DFT results

Calculations on cubic Na3CaYS4 (sodium calcium yttrium sulfide) (P-43m, #215) with r2SCAN yield a cell length a of 6.255 angstrom, a theoretical density of 2.213 g/cm³, a mean nearest-neighbour distance of 2.698 angstrom and a mean bond length at the Na site for 4-fold coordination of 2.720 angstrom.
With r2SCAN, we obtain for orthorhombic Co-Ni compound Co4Ni3 (Immm, #71) a cell length a of 2.423 angstrom, a lattice parameter b of 3.597 angstrom, a lattice parameter c of 17.10 angstrom, a theoretical density of 9.180 g/cm³, a mean nearest-neighbour distance of 2.423 angstrom and a smallest interatomic separation of 2.423 angstrom.
With PBEsol, we obtain for tetragonal Nb-Mn-Au compound NbMnAu2 (P4/mmm, #123) a cell length a of 2.839 angstrom and a lattice parameter c of 7.996 angstrom.
With r2SCAN+rVV10, we obtain for P substituting for S (site 3 of 4) in trigonal PtSSe (P3m1, #156) (25% P-doped) a cell length a of 3.659 angstrom, a lattice parameter c of 20.02 angstrom, a mean dopant-site bond length (CN = 3) of 2.376 angstrom and a relative change in volume per atom of -3.472 %.